{"compound": "KPt2Te3", "space_group": "R-3m, no. 166", "method": "r²SCAN+rVV10", "nearest neighbours (Pt–Te) [Å]": 2.62, "nearest neighbours (K–Pt) [Å]": 3.30}
{"compound": "FGeLaRu", "space_group": "P4/nmm, no. 129", "method": "r2SCAN meta-GGA", "nearest neighbours (Ru–Ge) [Å]": 2.44, "nearest neighbours (La–F) [Å]": 2.60}
{"compound": "F7TaYb", "space_group": "P21/m, no. 11", "method": "r2SCAN meta-GGA", "nearest neighbours (Ta–F) [Å]": 1.93, "nearest neighbours (Yb–F) [Å]": 2.32}
{"compound": "CrMn5Ru2", "space_group": "C2, no. 5", "method": "r2SCAN meta-GGA", "nearest neighbours (Cr–Mn) [Å]": 2.56, "nearest neighbours (Mn–Mn) [Å]": 2.58, "nearest neighbours (Mn–Ru) [Å]": 2.60}
{"compound": "La2Ni3PdP4", "space_group": "P-4m2", "method": "r2SCAN meta-GGA", "nearest neighbours (Ni–P) [Å]": 2.30, "nearest neighbours (Pd–P) [Å]": 2.44, "nearest neighbours (La–P) [Å]": 3.07}
{"compound": "CsHIKO", "space_group": "P21/m, no. 11", "method": "r²SCAN+rVV10", "nearest neighbours (O–H) [Å]": 0.97, "nearest neighbours (K–O) [Å]": 2.56, "nearest neighbours (Cs–O) [Å]": 3.03, "nearest neighbours (H–I) [Å]": 3.30}
{"compound": "Al3AuSr2", "space_group": "Fmmm, no. 69", "method": "r2SCAN meta-GGA", "nearest neighbours (Au–Al) [Å]": 2.60, "nearest neighbours (Sr–Au) [Å]": 3.39, "nearest neighbours (Sr–Al) [Å]": 3.40}
{"compound": "CaGe2Zn2", "space_group": "C2/m, no. 12", "method": "r2SCAN meta-GGA", "nearest neighbours (Ge–Ge) [Å]": 2.51, "nearest neighbours (Zn–Ge) [Å]": 2.53, "nearest neighbours (Ca–Ge) [Å]": 3.09}
{"compound": "Dy3GaNiSe7", "space_group": "P63, no. 173", "method": "r2SCAN meta-GGA", "nearest neighbours (Ga–Se) [Å]": 2.38, "nearest neighbours (Ni–Se) [Å]": 2.54, "nearest neighbours (Dy–Se) [Å]": 2.86}
{"compound": "C13H10BrN3O", "space_group": "P-1", "method": "r²SCAN+rVV10", "nearest neighbours (H–N) [Å]": 1.03, "nearest neighbours (C–H) [Å]": 1.08, "nearest neighbours (C–O) [Å]": 1.23, "nearest neighbours (C–N) [Å]": 1.31, "nearest neighbours (C–C) [Å]": 1.38, "nearest neighbours (C–Br) [Å]": 1.90}
{"compound": "C2Se3TeY6", "space_group": "C2/m, no. 12", "method": "r2SCAN meta-GGA", "nearest neighbours (Y–C) [Å]": 2.44, "nearest neighbours (Y–Se) [Å]": 2.76, "nearest neighbours (Y–Te) [Å]": 2.96}
{"compound": "As4Rh4TiZr2", "space_group": "Pm, no. 6", "method": "r2SCAN meta-GGA", "nearest neighbours (Rh–As) [Å]": 2.42, "nearest neighbours (Ti–As) [Å]": 2.56, "nearest neighbours (Zr–As) [Å]": 2.83, "nearest neighbours (Zr–Rh) [Å]": 2.84}
{"compound": "Ac2CrO6Sc", "space_group": "P21/c, no. 14", "method": "r²SCAN+U", "nearest neighbours (Cr–O) [Å]": 1.99, "nearest neighbours (Sc–O) [Å]": 2.08, "nearest neighbours (Ac–O) [Å]": 2.53}
{"compound": "Ba6CaSr8", "space_group": "R-3, no. 148", "method": "r2SCAN meta-GGA", "nearest neighbours (Sr–Sr) [Å]": 4.01, "nearest neighbours (Ba–Sr) [Å]": 4.21, "nearest neighbours (Ba–Ca) [Å]": 4.23}
{"compound": "BiHo2O2", "space_group": "I4/mmm, no. 139", "method": "r2SCAN meta-GGA", "nearest neighbours (Ho–O) [Å]": 2.21, "nearest neighbours (Ho–Bi) [Å]": 3.53}
{"compound": "Cs2MnNiS4", "space_group": "Fddd, no. 70", "method": "r²SCAN+rVV10", "nearest neighbours (Mn–S) [Å]": 2.19, "nearest neighbours (Ni–S) [Å]": 2.20, "nearest neighbours (Cs–S) [Å]": 3.54}
{"compound": "Mg8Rh", "space_group": "I4/mmm, no. 139", "method": "r2SCAN meta-GGA", "nearest neighbours (Mg–Rh) [Å]": 2.77, "nearest neighbours (Mg–Mg) [Å]": 2.96}
{"compound": "MnP3Pt7Y2", "space_group": "I-4m2, no. 119", "method": "r2SCAN meta-GGA", "nearest neighbours (Pt–P) [Å]": 2.31, "nearest neighbours (Mn–Pt) [Å]": 2.83, "nearest neighbours (Pt–Pt) [Å]": 2.83, "nearest neighbours (Y–P) [Å]": 3.03}
{"compound": "CaGe2Mg2", "space_group": "P4/nmm, no. 129", "method": "r2SCAN meta-GGA", "nearest neighbours (Mg–Ge) [Å]": 2.55, "nearest neighbours (Ca–Mg) [Å]": 3.38}
{"compound": "Ca2Cu3Ge4Rh", "space_group": "P-4m2, no. 115", "method": "r2SCAN meta-GGA", "nearest neighbours (Cu–Ge) [Å]": 2.41, "nearest neighbours (Rh–Ge) [Å]": 2.45, "nearest neighbours (Ca–Cu) [Å]": 3.15}
{"compound": "Cd(HSO4)2", "space_group": "P21/c", "method": "r²SCAN+rVV10", "nearest neighbours (H–O) [Å]": 0.99, "nearest neighbours (S–O) [Å]": 1.45, "nearest neighbours (Cd–O) [Å]": 2.24}
{"compound": "AmBBaCuO5", "space_group": "P4bm, no. 100", "method": "r2SCAN meta-GGA", "nearest neighbours (B–O) [Å]": 1.38, "nearest neighbours (Cu–O) [Å]": 1.94, "nearest neighbours (Am–O) [Å]": 2.46, "nearest neighbours (Ba–O) [Å]": 2.78}
{"compound": "TlPCl3", "space_group": "P-1", "method": "r²SCAN+rVV10", "nearest neighbours (P–Cl) [Å]": 2.06, "nearest neighbours (Tl–Cl) [Å]": 2.99}
{"compound": "Hf3Rh2Ta", "space_group": "P4/mmm, no. 123", "method": "r2SCAN meta-GGA", "nearest neighbours (Hf–Rh) [Å]": 2.78, "nearest neighbours (Hf–Ta) [Å]": 2.94}